Calculated properties

- Ag5In (space group R32): r2SCAN elastic tensor component C$_{11}$ 139 GPa, elastic tensor component C$_{12}$ 88.0 GPa, elastic tensor component C$_{13}$ 67.0 GPa, elastic tensor component C$_{33}$ 158 GPa, elastic tensor component C$_{44}$ 21.4 GPa, elastic tensor component C$_{14}$ 0.3 GPa